Computed values

CoGeZr (space group P4/nmm), (100) slab, film 9.5 angstroms in thickness / GGA-PBEsol / surface energy per unit area 2.3 J/m2